Calculated properties

When Si(111) with coverages θ_F = 2/3 and θ_H = 1/3 at strain ε = +1% is calculated with DFT (PBEsol), the ΔE of the grafting reaction is -0.548 eV per site.
We ran PBE on Pt/Re(0001) under +0.5% strain at 400 °C and found that its d-band centroid is -2.81 eV, its minimum site-exchange energy with the second layer is 0.15 eV, its ΔE for CO adsorption is -1.33 eV, its metal–CO stretching frequency for on-top CO is 451 cm^-1 and its wavenumber of the C–O stretching vibration of CO adsorbed atop is 2056 cm^-1.
When Ru: the Ru(0001) surface with 3 C and 1 O added, structure f1590e is calculated with PBEsol, the E_rel (start = 0) is 0.46 eV.
When RhPtGe2 (rhodium platinum germanide) in Pmn2_1 is calculated with r2SCAN meta-GGA, the E_form is -0.57 eV/atom.
We ran r2SCAN meta-GGA on ScOF in Fddd and found that its crystal density is 3.81 g/cc, its energy relative to the most stable decomposition products is 35 meV per atom and its E_coh per atom is 6.62 eV/atom.
When Pr2ScPt2 in C2/m is calculated with r2SCAN meta-GGA (remark: 4f moments left out), the max. atomic moment is 0.07 Bohr magnetons, the net magnetization is 0.03 T and the magnitude of the spin polarization at the Fermi level is 5 %.
We ran an optimally tuned hybrid (PBE-based) on Na3ScBr6 (sodium scandium bromide) in R-3 and found that its optimally tuned short-range exact-exchange fraction is 49.2 % and its ⟨r²⟩ − ⟨r⟩² of the Wannier function used for tuning is 1.72 Å².
We ran PBE on the boron-decorated Σ5(310) boundary of copper and found that its interfacial energy of the grain boundary is -0.072 J/m^2, its GB segregation energy is -1.25 eV per solute, its segregation energy E_seg of the most weakly bound solute atom is -1.25 eV and its grain boundary excess volume per unit area is 0.480 angstrom.